Calculated properties

Calculations on the formation of Al(CH$_3$CH(CH$_2$)CH$_3$)2* and I* from Al(CH$_3$CH(CH$_2$)CH$_3$)2I* on the Al$_3$Ti(110) slab terminated by Al atoms with RPBE//rev-vdW-DF2 (remark: no saddle, as the path falls straight to the products; further bonds break past the saddle) yield a barrier along the proposed path, relative to the adsorbed reactant of 0.07 eV and an E$_{max}$ of the proposed path vs. gas-phase reactant of 0.03 eV.

Calculations on antipolar o-Hf$_{0.5}$Zr$_{0.5}$O$_2$ (Pbca) with 6.25% Sr cation substitution compensated by 3.12% vacancies on the O sublattice (epitaxially strained to the (111) plane of the polar phase at -2% biaxial strain, in its own lowest-energy orientation, single Hf$_{15}$Zr$_{15}$Sr$_2$O$_{62}$ SQS) with HSE06 on r2SCAN+rVV10 geometries (remark: not checked against measurements) yield a highest occupied level relative to that of the polar Pca2_1 film, aligned at the anions of -0.10 eV and a conduction-band offset relative to the polar Pca21 film (anion-aligned) of 0.17 eV.

With DFT-HSE06, we obtain for a substitutional In atom next to a substitutional S atom in alpha-germanium (charge-state-specific ground-state geometry) a ΔE^f (q = 0, hydrostatic, ΔV/V$_0$ = -1.5%) of 94 meV, a ΔE^f (q = 0, hydrostatic, ΔV/V$_0$ = +1.5%) of -95 meV, an E$_f$(ε) − E$_f$(0) for charge state q = 0, biaxial strain ε = -2% in the (001) plane, most favorable orientation of 111 meV, an E$_f$(ε) − E$_f$(0) for charge state q = 0, biaxial strain ε = +2% in the (001) plane, most favorable orientation of -196 meV, a change in defect formation energy at -1% strain under uniaxial stress along [110] for charge state 0, most favorable orientation of 13 meV and a change in defect formation energy at +1% strain under uniaxial stress along [110] for charge state 0, most favorable orientation of -73 meV.

Calculations on substitutional C on the Be site in wurtzite beryllium monoxide (P6$_3$mc, #186) (q = -2, C relaxed off-site to a vacancy–interstitial-like geometry, no electron–phonon scattering, isotropic average) with PBEsol (partly with r2SCAN force constants) + T-matrix and Boltzmann transport (remark: the same calculation in r2SCAN missed its lab check on dopants that give free carriers; the defect's scattering is probably a little low) yield a lattice thermal conductivity at 300 K for a defect concentration of 1 × 10¹⁷ cm⁻³ of 370 W/(m·K), a 300 K lattice thermal conductivity at a defect density of 1E18 cm-3 of 361 W/(m·K), a k$_L$ (300 K, defect conc. 1e19 cm⁻³) of 294 W/(m·K), a phononic thermal conductivity at 300 K with 1 × 10²⁰ defects per cubic centimeter of 127 W/(m·K) and a 300 K lattice thermal conductivity at a defect density of 1E21 cm-3 of 37.5 W/(m·K).

With DFT-r2SCAN, we obtain for an O atom (bonded to 1 In and 2 Ga; 3.41 Å from the defect) at an O vacancy holding two H (charge 0; as two H on metals; the missing O was bonded to 1 In and 2 Ga; nearest metals Ga at 1.8 Å, In at 2.2 Å, Ga at 2.4 Å, Ga at 3.4 Å and Ga at 3.8 Å) in amorphous In-Ga-Zn oxide (In:Ga:Zn = 2:3:1) (remark: not checked against measurements; a learned potential made the glass; with the core hole its sign may differ) an initial-state O 1s core-level binding energy shift relative to the O average in the defect-free film of 0.49 eV and an initial-state O 1s core-level binding energy shift relative to the same atom in the defect-free structure of 0.12 eV.

With r2SCAN on HSE06 geometries, we obtain for substitutional Ge on the Ga site next to substitutional Mn on the Ga site in wurtzite gallium mononitride (charge 0, spin 5/2, about C1 symmetry, nucleus: N with 1 Ge at 1.83 Å, 2 Ga at 1.94 to 1.95 Å and 1 Mn at 2.11 Å, 2.11 Å from the atom with the most spin) (remark: in a test radical the isotropic part was over 25% off the all-electron value) a ¹⁴N isotropic hyperfine coupling constant of 2.40 MHz and a dipolar hyperfine coupling T of ¹⁴N (A∥ = A$_{iso}$ + 2T) of 0.41 MHz.

Calculations on the reaction Al-N-H* + AlMe3 → Al-N-AlMe2* + CH4 (next cycle's ligand exchange; following N-H* + AlMe3 → N-AlMe2* + CH4 and then N-AlMe2* + NH3 → N-AlMe(NH2)* + CH4 and then N-AlMe(NH2)* + NH3 → N-Al(NH2)2* + CH4; the grafted Al is bonded to one N and two NH2 of the surface) on (0001) surface of β-Si$_3$N$_4$ covered with NH$_2$ (6.0 nm⁻²) and NH (6.0 nm⁻²) (simulation box cross-sectional area: 1.50 nm2) with r2SCAN+rVV10 yield a change in zero-point energy upon adsorption, before any reaction of 0.06 eV.

Calculations on the first intermediate in the aqueous cleavage of the Si-O bond of Si(OSiH3)3-OSiH3 (a cluster model of SiO2) by HF with H3PO4 (3 further explicit waters, etchant at 1 mol/L, its parts already together, associative path; at this point: adduct) with B3LYP-D4/C-PCM yield a Si–O distance to the leaving group of 1.783 Å, a Si–F bond distance (new bond) of 1.729 Å and an entering group–reaction centre–leaving group bond angle of 178 deg.